Simulation summary

We ran AM05 on monoclinic Co3Ni2Si10 (space group C2/m) and found that its average DOS within approximately ±0.4 eV of the Fermi level is 0.228 states/eV per atom.
We ran DFT-r2SCAN on the neutral V_In defect (next to 3 In and 3 Te) in rhombohedral In4Te3 (space group R-3m) (periodic cell with 28 atoms) and found that its average DOS within approximately ±0.4 eV of the Fermi level is 0.405 states/eV per atom.
We ran DFT-PBE on the Cd_In defect (site 2 of 2) in orthorhombic In3AlSb3As (space group Pmmm) (doped with 5.56% cadmium) and found that its average DOS within approximately ±0.4 eV of the Fermi level is 0.498 states/eV per atom.
We ran rVV10 on the Pb_In defect in L21 LuAu2In (1 in every 8 substituted) and found that its average DOS within approximately ±0.4 eV of the Fermi level is 0.365 states/eV per atom.
When trigonal IrRh2 (space group P-3m1) ((0001) biaxial strain ε = -1.6% (a {111} plane of the underlying cubic structure)) is calculated with DFT-PBE, the average DOS within approximately ±0.4 eV of the Fermi level is 1.236 states/eV per atom.
We ran DFT-PBE on tetragonal WGeSi (space group I4mm) and found that its average DOS within approximately ±0.4 eV of the Fermi level is 0.198 states/eV per atom.
We ran DFT-PBE on hexagonal WTiS2Te2 (space group P-6m2) and found that its average DOS within approximately ±0.4 eV of the Fermi level is 0.638 states/eV per atom and its maximum site-projected spin moment is 0.000 Bohr magnetons.
When the Co_Zn defect in orthorhombic Zn2C (space group Pnnm) (1 in every 16 substituted) is calculated with AM05, the average DOS within approximately ±0.4 eV of the Fermi level is 0.200 states/eV per atom.
When the neutral V_Ti defect in trigonal TiWN (space group P3m1) (periodic cell with 27 atoms) is calculated with DFT-PBE, the average DOS within approximately ±0.4 eV of the Fermi level is 0.486 states/eV per atom.
We ran DFT-PBEsol on the Ag_Ni defect in tetragonal YNi2Si2 (space group I4/mmm) (1 in every 10 substituted) and found that its average DOS within approximately ±0.4 eV of the Fermi level is 0.566 states/eV per atom.
When the P_C defect in Ti2AlC MAX phase (1 in every 8 substituted) is calculated with rSCAN, the average DOS within approximately ±0.4 eV of the Fermi level is 0.396 states/eV per atom.
When monoclinic HfTiH2 (space group Pm) is calculated with DFT-PBE, the average DOS within approximately ±0.4 eV of the Fermi level is 0.574 states/eV per atom.
We ran DFT-PBE on tetragonal HfZr2N3 (space group I4/mmm) and found that its average DOS within approximately ±0.4 eV of the Fermi level is 0.324 states/eV per atom.
When the neutral V_Se defect (site 4 of 4) in orthorhombic NbW3Se8 (space group Pmm2) (periodic cell with 24 atoms) is calculated with DFT (LDA) (remark: doubtful: the average over energy may be far from the value at the Fermi level itself, and can even change the other way), the average DOS within approximately ±0.4 eV of the Fermi level is 0.184 states/eV per atom.
We ran DFT-PBE on NbW6 (space group Fmmm) (remark: doubtful: the average over energy may be far from the value at the Fermi level itself, and can even change the other way) and found that its average DOS within approximately ±0.4 eV of the Fermi level is 0.464 states/eV per atom.
We ran DFT (LDA) on CoNi3Si4 (space group Pm) (under +2% of biaxial strain in the (100) plane (on the ordered crystal's own axes)) and found that its average DOS within approximately ±0.4 eV of the Fermi level is 0.305 states/eV per atom.
We ran DFT-PBEsol on the neutral V_As defect in trigonal Ga3PAsSb (space group P3m1) (periodic cell with 24 atoms) and found that its average DOS within approximately ±0.4 eV of the Fermi level is 0.221 states/eV per atom.
We ran DFT-PBE on orthorhombic Ti2NbCN2 (space group Immm) and found that its average DOS within approximately ±0.4 eV of the Fermi level is 0.366 states/eV per atom.
When trigonal Ga2PSb (space group P3m1) is calculated with DFT-PBE, the average DOS within approximately ±0.4 eV of the Fermi level is 0.077 states/eV per atom.
We ran optB88-vdW on Zr substituting for V in rock-salt VC (space group Fm-3m) (1 in 16) and found that its average DOS within approximately ±0.4 eV of the Fermi level is 0.558 states/eV per atom.
When a neutral Ni vacancy in Co3NiGeSi3 (space group R3) (32-atom cell) is calculated with DFT-PBEsol, the average DOS within approximately ±0.4 eV of the Fermi level is 0.365 states/eV per atom.
We ran DFT-r2SCAN on hexagonal Re2C (space group P63/mmc) and found that its average DOS within approximately ±0.4 eV of the Fermi level is 0.249 states/eV per atom.
When the neutral V_C defect (site 2 of 2) in zeta-Nb4C3 (periodic cell with 28 atoms) is calculated with DFT-r2SCAN, the average DOS within approximately ±0.4 eV of the Fermi level is 0.433 states/eV per atom.
We ran DFT-PBEsol on a neutral H interstitial in NiAs-type NiTe (space group P63/mmc) (32-atom cell) and found that its average DOS within approximately ±0.4 eV of the Fermi level is 0.588 states/eV per atom.
We ran DFT (LDA) on the Au_Fe defect in a sheet of FeS (doped with 5.56% gold) and found that its average DOS within approximately ±0.4 eV of the Fermi level is 0.500 states/eV per atom.
We ran DFT-PBE on monteponite (CdO) and found that its average DOS within approximately ±0.4 eV of the Fermi level is 0.051 states/eV per atom.
When L10 AuCu is calculated with DFT-PBE, the average DOS within approximately ±0.4 eV of the Fermi level is 0.301 states/eV per atom.
We ran DFT-r2SCAN on the Cl_S defect (next to 3 Ti) in hexagonal Na2CuTiS4 (space group P-6m2) (doped with 6.25% chlorine) and found that its average DOS within approximately ±0.4 eV of the Fermi level is 0.462 states/eV per atom.
We ran DFT (LDA) on an ultrathin sheet of Sn3GeTe2S2Se4 and found that its average DOS within approximately ±0.4 eV of the Fermi level is 0.223 states/eV per atom.
When the neutral Cu_i defect in cubic Si7C (space group P-43m) (periodic cell with 32 atoms) is calculated with GFN1-xTB (tight binding), the average DOS within approximately ±0.4 eV of the Fermi level is 0.226 states/eV per atom.
We ran DFT-PBE on hexagonal Li2CuP (space group P63/mmc) and found that its average DOS within approximately ±0.4 eV of the Fermi level is 0.083 states/eV per atom.
When the Cd_Na defect in tetragonal Na2BaNBr (space group P4/mmm) (doped with 12.5% cadmium) is calculated with RPBE, the average DOS within approximately ±0.4 eV of the Fermi level is 0.154 states/eV per atom.